First-principles data

r2SCAN run on trigonal strontium dodecahydro-closo-dodecaborate (SrB₁₂H₁₂) (No. 159) (remark: signs depend on the cell's orientation) finished: piezoelectric stress constant (e11) = 0.13 C/m2, piezoelectric stress constant (e15) = 0.04 C/m2, piezoelectric stress constant (e31) = 0.04 C/m2, piezoelectric stress constant (e33) = -0.06 C/m2
r²SCAN+U run on rhombohedral SrLa₃Mn₃CrO₁₂ (No. 146), at T = 300 K finished: third-order force as a percentage of the second-order force for classical thermal displacements = 15, Γ_4ph as a percentage of Γ_total for heat-carrying phonons = 16, coherences' conductivity κC as a percentage of total lattice thermal conductivity = 33
r²SCAN and r²SCAN+rVV10 run on SrAu2GeS4 (I222) (remark: signs depend on the cell's orientation) finished: r41 = 3.98 pm/V, r52 = 1.24 pm/V, r63 = 0.81 pm/V
r2SCAN run on DyCo(CN)6 (P63/mmc) finished: F_vib including zero-point energy at 50 K = 109 meV/atom, F_vib including zero-point energy at 100 K = 107 meV/atom, F_vib including zero-point energy at 200 K = 97 meV/atom, F_vib including zero-point energy at 298 K = 80 meV/atom, F_vib including zero-point energy at 600 K = -5 meV/atom, F_vib including zero-point energy at 1000 K = -166 meV/atom